{"compound": "a 3-atom Ti cluster on Si(100)-(2×1), with one H on each dimer atom", "system": "lowest form found, including any reaction with the surface", "method": "rev-vdW-DF2", "remark": "the same calculation in r2SCAN+rVV10 missed its lab check; an atom lies within the surface; it reacts with the surface, and a lower structure may well be missing", "−E_form per atom of the adsorbed cluster, relative to isolated adatoms (positive = stable) [eV]": 1.40, "energy per atom above the bulk-metal reference [eV]": 0.67, "average energy per atom needed to remove all atoms of the cluster from the surface to vacuum as free atoms [eV]": 4.72}
{"compound": "O interstitial in 1:4:1 (In:Ga:Zn) amorphous In-Ga-Zn oxide", "system": "mean over sites", "method": "HSE06 hybrid DFT", "remark": "a learned potential made the glass; not checked against measurements, and a related check on crystals missed", "ε(2−/0) − Ev [eV]": 1.68}
{"compound": "Al3Ni", "space_group": "Pnma", "system": "Al_Ni-V_Ni pair", "method": "r2SCAN meta-GGA", "remark": "not checked against measurements; a lower path may exist", "ΔVm (b axis) [Å³]": 1.8, "Vineyard attempt frequency along b [THz]": 840, "modulus of the imaginary phonon frequency at the saddle-point configuration, jump along [010] [THz]": 3.1}
{"compound": "one tantalum atom on a suspended hexagonal BN single layer containing a double vacancy", "system": "where it lands, in a periodic sheet of 70 atoms", "method": "r2SCAN+rVV10", "top filled electronic level, measured from the vacuum level on the side where the atom sits [eV]": -4.28, "LUMO energy relative to the vacuum level on the atom's side [eV]": -2.87}
{"compound": "bare C54-TiSi2(001)", "system": "C atom (bonded to 3 H and In; one of 2 alike) of intact adsorbed InMe3, coverage 0.64 per nm²", "method": "PBEsol ΔSCF on r2SCAN+rVV10 geometries", "remark": "its lab check passed, but had no case like this; the thin slab distorts; the surface is metastable, as it has a lower form; at best metastable, as a reacted form is lower", "BE(C 1s) relative to the Fermi edge with single-line experimental calibration [eV]": 283.54}
{"compound": "titanium adatom on a free-standing trigonal-prismatic (2H) MoSe2 monolayer", "method": "r2SCAN+rVV10", "remark": "such values missed their lab check", "ε(+/2+) − Ev [eV]": -0.02, "Ec − ε(+/2+) [eV]": 1.59, "(+2/+1) charge transition level relative to the vacuum level [eV]": -5.60, "ε(0/+) − Ev [eV]": 0.02, "Ec − ε(0/+) [eV]": 1.55, "(+1/0) charge transition level relative to the vacuum level [eV]": -5.56}
{"compound": "reaction Ti(CH3)2Cp2(g) + 7/2 [AlCl3]2(g) + 17/2 H2(g) → Al3Ti(s) + 2 AlCp(g) + 2 Al(CH3)Cl2(g) + 17 HCl(g)", "method": "RPBE//rev-vdW-DF2", "remark": "this method missed its lab check, putting depositions too far uphill", "electronic energy of reaction [eV]": 20.15, "ΔG at 200 °C with each gas at 1 bar [eV]": 13.81, "ΔG at 300 °C with each gas at 1 bar [eV]": 12.54, "ΔG at 400 °C with each gas at 1 bar [eV]": 11.29}
{"compound": "F⁺ fragment ion production via e⁻ + GeF3Cl → GeF2Cl + F⁺ + 2e⁻ in the gas phase", "method": "CCSD(T)//ωB97X-D3(BJ)", "remark": "not checked against measurements", "thermodynamic energy threshold E_thr at 0 K [eV]": 22.70}
{"compound": "gaseous Zr(SH)4", "system": "name: tetrakis(sulfanyl)zirconium", "method": "ωB97M-V without VV10//ωB97X-D3(BJ)", "magnitude of the dipole moment [D]": 0.02}
{"compound": "bare Cu(111)", "system": "reaction Hf(NMe2)4 → Hf(NMe2)3* + NMe2* (Hf(NMe2)4 = tetrakis(dimethylamido)hafnium) at a full inhibitor layer of acetylacetone (enol) (bound by Hacac → C5H7O2* + ½ H2; 2.7 per nm²), less one molecule per cell,, 1.48 nm² cell, gas at 10 Pa", "method": "transition-state theory on rev-vdW-DF2//r2SCAN+rVV10", "remark": "not checked against measurements; the inhibitors move aside, over an unknown barrier; the product can fall back, so it assumes a further step that takes 1 s; with estimated vibrations", "log10 of the net rate per site in s⁻¹ at 150 °C, for this reaction in the absence of competing ones": -23.2, "log10 of the net rate per site in s⁻¹ at 250 °C, for this reaction in the absence of competing ones": -22.3, "log10 of the net rate per site in s⁻¹ at 350 °C, for this reaction in the absence of competing ones": -21.6}
{"compound": "clean amorphous InGaZnO4", "system": "C atom (bonded to O and 2 C) of intact adsorbed hexafluoroacetylacetone (enol), coverage 0.86 per nm²", "method": "r2SCAN on r2SCAN+rVV10 geometries", "remark": "one small patch, and a learned potential made the glass; at best metastable, as a reacted form is lower; a bond of the surface opens", "ground-state partial charge on C from Bader analysis [e]": 0.62, "QTAIM charge of C in the presence of the core hole, including the hole's charge [e]": -0.52, "change in adsorbate Bader electron population from the ground state to the core-hole state (overestimates electron transfer)": 0.22}
{"compound": "a-HfO2 with a surface OH coverage of 6.7 per nm²", "system": "reaction O-H* + Hf(NMe2)4 → O-Hf(NMe2)3* + HNMe2 (Hf(NMe2)4 = tetrakis(dimethylamido)hafnium) at a full inhibitor layer of hexanethiol (bound by HexSH + OH* → C6H13S* + H2O; 4.2 per nm²), less one molecule per cell,, 1.19 nm² cell, gas at 10 Pa", "method": "transition-state theory on optB88-vdW//r2SCAN+rVV10", "remark": "not checked against measurements; an unconfirmed saddle; one patch of a glass that a learned potential made; the separated products may be too high; with estimated vibrations", "log10 of the net rate per site in s⁻¹ at 150 °C, for this reaction in the absence of competing ones": -9.1, "log10 of the net rate per site in s⁻¹ at 250 °C, for this reaction in the absence of competing ones": -8.7, "log10 of the net rate per site in s⁻¹ at 350 °C, for this reaction in the absence of competing ones": -8.5}
{"compound": "wurtzite AlN co-doped with Mg (8.33% of cation sites) and Hf (8.33% of cation sites)", "system": "(0001) film at +1% biaxial strain, one quasi-random Al40Mg4Hf4N48 cell, single domain", "method": "r2SCAN meta-GGA", "remark": "the same calculation in r2SCAN+rVV10 missed its lab check", "d33,f (clamped film, out-of-plane) [pm/V]": 7.55}
{"compound": "disordered RuO2 on Ru(0001) with an OH density of 3.8 nm⁻² (ruthenium native-oxide model)", "system": "acetylacetone (enol) adsorbed, 1.57 nm² cell", "method": "rev-vdW-DF2//r2SCAN+rVV10", "remark": "not checked against measurements; its electronic state is in doubt; one patch of a glass that a learned potential made", "non-dissociative adsorption energy (negative if bound) [eV]": -0.98}
{"compound": "AlCl3 adsorbed on bare Ge(111), with adatoms and rest atoms (2×2)", "system": "coverage 0.60 per nm², intact", "method": "r2SCAN+rVV10", "deformation energy of the surface [eV]": 0.26, "molecular deformation energy on adsorption [eV]": 0.58, "adsorbate-slab interaction energy, excluding deformation energies [eV]": -2.49, "non-local van der Waals contribution to the adsorption energy [eV]": -0.31, "ΔZPE of adsorption [eV]": 0.01, "top harmonic vibrational wavenumber of the adsorbate [1/cm]": 514}
{"compound": "CCCCC adsorbate on the Al/Co-terminated CoAl(110) facet", "method": "rev-vdW-DF2", "minimum adsorbate–surface C–Co distance [Å]": 1.91, "minimum adsorbate–surface C–Al distance [Å]": 2.08, "length of the longest C-C bond within the adsorbed species [Å]": 1.38}
{"compound": "fragmentation of adsorbed MoO(OH)Cl2 into MoOCl2 and OH adspecies on Si-terminated t-MoSi2(112)", "method": "rev-vdW-DF2", "remark": "this method puts whole depositions too far uphill", "reaction energy relative to isolated adsorbed species, without coadsorbate interactions [eV]": -0.57}
{"compound": "gas-phase reaction Hf(CH3)2Cp2 + cyclo[NHSiH2NHSiH2] → Hf(cyclo[NSiH2NHSiH2])(CH3)Cp2 + CH4", "system": "second reactant: a molecular model of a silazane ring of two Si; surface modeled: silicon nitride", "method": "transition-state theory with Eckart tunneling on PBE0-D3(BJ)//ωB97X-D3(BJ)", "remark": "not checked against measurements; a structure keeps a stray imaginary mode", "log₁₀[k∞(100 °C)/(cm³ molec⁻¹ s⁻¹)]": -21.7, "log₁₀[k∞(200 °C)/(cm³ molec⁻¹ s⁻¹)]": -20.7, "log₁₀[k∞(300 °C)/(cm³ molec⁻¹ s⁻¹)]": -20.0, "log₁₀[k∞(400 °C)/(cm³ molec⁻¹ s⁻¹)]": -19.5}
{"compound": "H-covered InN(0001)", "system": "reaction SiH4(g) + H* → SiH3* + H2(g) (exchange with a surface group; the molecule's Si atom gives one of its own H atoms to the leaving group, and takes the surface's) at a surface In atom, H on three top atoms in four, 1.30 nm² cell", "method": "HSE06-D3(BJ)//r2SCAN+rVV10", "remark": "not checked against measurements; the saddle covers only part of the step", "surface reaction barrier from the adsorbed reactant, E_act [eV]": 0.96, "relative energy of the transition state (zero = separated reactants) [eV]": 0.36, "activation energy of the reverse reaction starting from the adsorbed products [eV]": 1.03}
{"compound": "Al2O3 on In3GaZn2O8 (both amorphous)", "system": "Al atom (bonded to 5 O at 1.77 to 1.96 Å; 5.3 Å into the amorphous Al2O3 from the interface) in a stack", "method": "PBEsol ΔSCF on HSE06 geometries", "remark": "atoms' shifts narrowly missed their lab check; one small model of the interface; the frozen core made Al's shifts 12% off in test molecules", "ΔBE(Al 2p) vs. the amorphous Al2O3 interior mean [eV]": -0.35, "initial-state ΔBE(Al 2p) vs. mean line in the a-Al2O3 interior [eV]": -0.35, "final-state screening component of the Al 2p XPS shift from the mean line in the bulk-like region of the amorphous Al2O3 [eV]": 0.00}
{"compound": "NiSi", "space_group": "Pnma", "system": "C replacing Si", "method": "LAK + defect scattering theory", "remark": "not checked against measurements", "direction-averaged residual resistivity per atomic percent in the dilute limit [μΩ cm per at.%]": 9.81}
{"compound": "rutile TiO2 supercell (16 formula units) containing 2 interstitial H plus 1 Ca substituting for Ti", "system": "lowest arrangement found, stress-free, space group P1, the ideal rutile cell's axes a ≤ b", "method": "DFT (PBEsol)", "remark": "not checked against measurements; the rutile cell can't hold a distortion that may lower it", "length of lattice vector a [Å]": 4.570, "lattice constant b [Å]": 4.705, "lattice parameter c [Å]": 2.983, "cell volume per formula unit [Å³]": 32.06, "maximum angular distortion of the unit cell from 90° [degrees]": 1.5}
{"compound": "amorphous SiO2 surface at a coverage of 4.1 OH per nm²", "system": "C atom (bonded to 2 H, N and C; C-N 1.46 Å, C-C 1.52 Å; one of 3 alike) of intact adsorbed Hf(NEtMe)4, coverage 0.69 per nm²", "method": "PBEsol ΔSCF on r2SCAN+rVV10 geometries", "remark": "not checked against measurements; one small patch, and a learned potential made the glass; the surface is metastable, as it has a lower form; at best metastable, as a reacted form is lower", "C 1s core-level shift with respect to C bound to 2 H, N and C in gaseous TEMAH [eV]": 0.01}
{"compound": "gas-phase EI fragmentation LaO(OH) + e⁻ → [La(OH)]⁺ + O + 2e⁻", "method": "B2GP-PLYP-D3(BJ)//ωB97X-D3(BJ)", "remark": "not checked against measurements", "thermodynamic energy threshold E_thr at 0 K [eV]": 12.56}